Simulation summary

Formula	Symmetry	System	Functional	Remark	Result
NiCo2Fe (11-20) surface	No. 160	3.7 Å thick layer	r2SCAN	-	surface energy 2.5 J m-2
ZnK2Rb2P2	No. 160	-	PBEsol	-	effective mass of electrons 0.27 m_e
Cu5Pt2Ge	No. 55	neutral Cu_Pt, calculated in a cell of 32 atoms	r2SCAN	-	density of states N(E) averaged over approximately E_F ± 0.4 eV 0.323 states/eV per atom
ZrIBr2	No. 38	-	HSE06+D3(BJ)	-	calculated max. energy gap near E_F 0.908 eV; calculated ε(lowest unoccupied) − ε(highest occupied) 0.738 eV
rutile VO2	No. 136	Ag_V, site fraction 1/8	HSE06	doubtful: it includes the strain energy of another functional's geometry	energy of substitution 7.2 eV
Al2In5Sb7	No. 8	Ga_Al (site 1 of 2), site fraction 1/6	r²SCANh	-	calculated max. energy gap near E_F 0.773 eV; calculated ε(lowest unoccupied) − ε(highest occupied) 0.773 eV
Zn6CuV	No. 123	neutral vanadium on the Zn site (next to 2 Cu, 2 V and 8 Zn), calculated in a cell of 32 atoms	optB88-vdW	-	density of states N(E) averaged over approximately E_F ± 0.4 eV 0.466 states/eV per atom
AsP2S6	No. 162	-	r²SCAN+D3(BJ)	-	density of states N(E) averaged over approximately E_F ± 0.4 eV 0.330 states/eV per atom; G_VRH 22.32 GPa; aggregate Young's modulus Y (VRH) 57.22 GPa; mixing enthalpy with respect to P-3m1 AsS2 and P-3m1 PS2 -16.53 meV per atom; Voigt-Reuss-Hill Poisson ratio ν_VRH 0.281